r2SCAN+D3(BJ) gives monoclinic Cu2AgFrSe2 [C2/m, no. 12] (biaxially strained by +2% in the (010) plane) a static dielectric constant κ of 6.6.